Crystal & Symmetry & Functional & Bulk modulus K [GPa] \\
\hline
Ba3 Mo2 O9 & R$\bar{3}$c, rhombohedral & r²SCAN+U & 77 \\
Al3 N5 Sr3 & P$\bar{1}$, triclinic & r²SCAN+rVV10 & 115 \\
N1 O2 Zr5 & C2/c, monoclinic & DFT-LDA & 198 \\
Pt2 Sc3 & P$\bar{3}$m1, trigonal & DFT (r2SCAN) & 117 \\